First-principles data

With HSE06 ΔSCF on r²SCAN+rVV10 geometries, we obtain for an F atom (bonded to Si of the surface; F-surface Si 1.63 Å) of reacted SF6 (split into F4S (with no bond to the surface) and 2 × F (on Si)) on Si<sub>0.5</sub>Ge<sub>0.5</sub>(100) slab with one Si-bound OH and one Ge-bound H per dimer, alternating between the two sides of the row (adsorption density 0.82 nm⁻²) (remark: not checked against measurements; one random arrangement of the alloy; other products may be lower) a core-level F 1s binding-energy shift (relative to F bonded to S in gaseous SF6) of -4.79 eV.

Calculations on an F atom (bonded to C) of intact adsorbed CH2F2 on am-HfO<sub>2</sub> with a surface OH concentration of 6.7 per nm² (adsorption density 0.84 nm⁻²) with r²SCAN ΔSCF on r²SCAN+rVV10 geometries (remark: not checked against measurements; one small patch, and a learned potential made the glass) yield a core-level F 1s binding-energy shift (relative to F bonded to C in gaseous CH2F2) of -1.09 eV, an initial-state part of the F 1s shift (relative to F bonded to C in gaseous CH2F2) of 0.57 eV and a final-state (screening) part of the F 1s shift (relative to F bonded to C in gaseous CH2F2) of -1.66 eV.